First-principles data

## β-Si3N4, aluminum–vacancy complex (Al_{Si}–V_{N}), charge -1, spin 1/2, on the N site with 3 Si at a mean 1.73 Å, about Cs symmetry, nucleus: N with 3 Si at 1.73 to 1.76 Å, 3.6 Å from the atom with the most spin, mean of 2 alike
r²SCAN on HSE06 geometries results
¹⁴N NQCC: -2.30 MHz
spin-up minus spin-down electron count in the atom's Voronoi cell: 0.014 electrons

## AlN, substitutional arsenic impurity at the aluminum site (As_{Al}), charge -3, spin 1/2, about C1 symmetry, nucleus: N with 4 Al at 1.81 to 2.04 Å, 2.42 Å from the atom with the most spin
r²SCAN on HSE06 geometries results
remark: this charge is never the stable one
¹⁴N NQCC: 0.31 MHz
spin-up minus spin-down electron count in the atom's Voronoi cell: 0.040 electrons

## sinoite (Si2N2O), boron–hydrogen complex (B_{Si}–H_{i}), charge -1, spin 1/2, about C1 symmetry, nucleus: N with 3 Si at 1.71 to 1.74 Å, 2.59 Å from the atom with the most spin
r²SCAN on HSE06 geometries results
remark: this charge is never the stable one
¹⁴N NQCC: -2.15 MHz
spin-up minus spin-down electron count in the atom's Voronoi cell: 0.031 electrons

## wurtzite GaN (P63mc), Mg on Ga's site next to a vacancy of Ga, charge -1, spin 3/2, about C1 symmetry, nucleus: N with 3 Ga at 1.93 Å, 3.51 Å from the atom with the most spin
r²SCAN on HSE06 geometries results
¹⁴N NQCC: 3.33 MHz
spin-up minus spin-down electron count in the atom's Voronoi cell: 0.742 electrons